Simulation summary

A neutral boron vacancy in SrRh2B2N [I4/mmm] (30-atom supercell) was studied in r²SCAN, where its mean outward shift of the defect site's first shell of neighbours equals 0.174 Å and its largest shift of a host atom equals 0.174 Å.

A neutral rhodium antisite on the indium site in Ir3RhIn4 [I4/mmm] (32-atom supercell) was studied in r²SCAN, where its mean outward shift of the defect site's first shell of neighbours equals -0.023 Å and its largest shift of a host atom equals 0.101 Å.

A neutral palladium antisite on the gold site in Mg4Pd3Au [R-3m] (32-atom supercell) was studied in r²SCAN, where its mean outward shift of the defect site's first shell of neighbours equals -0.031 Å and its largest shift of a host atom equals 0.032 Å.

Within r²SCAN, a neutral zinc vacancy (site 5 of 6) in Zn6Se5Te [Cm] (36-atom supercell) is found to have a mean outward shift of the defect site's first shell of neighbours of -0.061 Å and a largest shift of a host atom of 0.119 Å.

A neutral Zn vacancy (site 2 of 2) in CaAu6Zn6 [C2/m] (26-atom cell) was studied in r²SCAN, where its mean outward shift of the defect site's first shell of neighbours equals -0.070 Å and its largest shift of a host atom equals 0.216 Å.

A neutral lithium vacancy in Li2TeCl6 [P-31m] (27-atom supercell) was studied in r2SCAN+D3(BJ), where its mean outward shift of the defect site's first shell of neighbours equals 0.054 Å and its largest shift of a host atom equals 0.082 Å.

A neutral cobalt antisite on the iridium site in Ti4Ir2Co [R-3m] (28-atom supercell) was studied in r²SCAN, where its mean outward shift of the defect site's first shell of neighbours equals -0.035 Å and its largest shift of a host atom equals 0.054 Å.

A neutral tellurium vacancy (site 7 of 7) in Pb4Cd2SnTe7 [Cm] (42-atom supercell) was studied in r²SCAN, where its mean outward shift of the defect site's first shell of neighbours equals -0.144 Å and its largest shift of a host atom equals 0.413 Å.

Within r2SCAN+D3(BJ), a neutral Zr vacancy (next to 3 Se and 3 Te) in HfZr2Se3Te3 [P3m1] (36-atom cell) is found to have a mean outward shift of the defect site's first shell of neighbours of 0.115 Å and a largest shift of a host atom of 0.445 Å.

Within r²SCAN, a neutral Ti vacancy (next to 8 Mo and 6 Ti) in Ti3Mo2Cu [P4/mmm] (24-atom cell) is found to have a mean outward shift of the defect site's first shell of neighbours of -0.033 Å and a largest shift of a host atom of 0.062 Å.

Within GGA-PBEsol, a neutral manganese vacancy in CrMn2Ga [Fm-3m] (32-atom supercell) (remark: doubtful) is found to have a mean outward shift of the defect site's first shell of neighbours of -0.102 Å and a largest shift of a host atom of 0.233 Å.

Within r²SCAN, a neutral gallium vacancy (site 1 of 3) in Y4CoGa3 [Pmm2] (32-atom supercell) (remark: doubtful: the result may have an error that comes from the set-up or the analysis) is found to have a mean outward shift of the defect site's first shell of neighbours of 0.176 Å.

Within r²SCAN, a neutral carbon vacancy (site 6 of 6) in ordered W1.5Mo0.5SiC3 [P3m1] (48-atom supercell) is found to have a mean outward shift of the defect site's first shell of neighbours of 0.200 Å and a largest shift of a host atom of 0.602 Å.

A neutral scandium vacancy (site 2 of 3) in Sc2Se3 (scandium(III) selenide) [P-31c] (40-atom supercell) was studied in r²SCAN, where its mean outward shift of the defect site's first shell of neighbours equals 0.031 Å and its largest shift of a host atom equals 0.239 Å.

A neutral indium vacancy (site 4 of 4) in CaLa2In9 [P4/mmm] (24-atom supercell) was studied in r²SCAN, where its mean outward shift of the defect site's first shell of neighbours equals -0.025 Å and its largest shift of a host atom equals 0.063 Å.

Within r²SCAN, a neutral magnesium vacancy in MgSc2Sn [P4/mmm] (32-atom supercell) is found to have a mean outward shift of the defect site's first shell of neighbours of -0.043 Å and a largest shift of a host atom of 0.089 Å.